First-principles data

PET-MAD-S 1.6 (machine-learned potential) gives Cd5Pb2Se7 (R3m) a volume per atom of 31.5 Å³/atom.
rVV10 predicts that C₄H₁₀Se (No. 1) (+0.5% biaxial strain parallel to (010)) has a calculated energy band gap of 3.31 eV.
PBEsol+DMFT predicts that Ti₂VPtN (titanium vanadium platinum nitride) (No. 123) (-1% biaxial strain parallel to (110)) has a maximum PM-phase persistent d-shell moment of 0.627 μ_B, a largest unscreened (instantaneous) d-shell local moment of 1.942 μ_B and a quasiparticle mass enhancement factor m*/m_b of 1.518.
SevenNet-0 (machine-learned potential) predicts that Ti₂CoRuSi₂ (titanium cobalt ruthenium silicide) (No. 160) (remark: doubtful: it relaxed to a cell whose proportions differ from the given one's by over 8%) has an elastic constant C44 of 19.43 GPa, a ν_VRH of 0.392, a polycrystalline P-wave velocity of 6.070 km/s, a speed of sound (shear waves, polycrystal) of 2.556 km/s and a Debye characteristic temperature from elastic data of 356.7 K.
r2SCAN meta-GGA gives Ba₃Mn₂S₆ (barium manganese sulfide) (No. 139) (NSP calculation) (remark: doubtful: it includes the strain energy of another functional's geometry) an energy relative to the FM-initialized state of 2378 meV per Mn atom.
DFT (PBEsol) gives ScNiLiAl intermetallic (No. 216) a bulk elastic modulus of 94 GPa.
TPSS predicts that Al₇P₄Sb₃ (No. 160) (remark: doubtful: the gap is so narrow that the bands may be inverted) has an average electron effective mass of 0.36 m_e.
DFT (PBEsol) predicts that FeCo2Ga4 (I4/mmm) (+1.2% biaxial strain in the (001) plane) has a highest spin moment of any atom of 0.000 μ_B, a strain energy of 2.332 meV/atom, an average in-plane stress (tensile positive) of 2.601 GPa and a spin polarization P close to the Fermi level of -6.15 %.
r2SCAN meta-GGA predicts that Ag₄Al₅ intermetallic (No. 2) has a DOS within ~0.2 eV of E_F of 0.287 states/eV per atom.
r2SCAN meta-GGA gives K2H4CoS2O10 (P-1) a reflectance R at λ = 589 nm of 5.572 %, an index of refraction at 589 nm of 1.618, a k (589 nm) of 0.006, an index of refraction at 193 nm of 1.795 and a k (193 nm) of 0.047.
DFT (PBEsol) predicts that BiSc₃O₆ (bismuth scandium oxide) (No. 148) has a ΔH_f of -2.94 eV atom⁻¹.
vdW-DF-C09 gives Zr₄NbC₄ (zirconium niobium carbide) (No. 87) a ΔH_f of -0.88 eV atom⁻¹.
DFT-LDA gives V4ZrS10 (P-3m1) (-1% biaxial strain in the (0001) plane) a magnetic moment of 0.12 μB/atom.
MS1 gives C₁₈H₄F₄N₄S₄ (No. 2) (remark: doubtful: it includes the strain energy of another functional's geometry) a ΔH_f of -0.11 eV atom⁻¹.
r2SCAN meta-GGA predicts that Mn₂Fe₃Pt₂Ni intermetallic (No. 25) (at 3 GPa) (remark: not the ground state) has a volume per atom of 13.3 Å³/atom.
DFT-LDA gives InSeCl (No. 156) (remark: doubtful: it relaxed to a cell whose proportions differ from the given one's by over 8%) a volume per atom of 24.6 Å³/atom.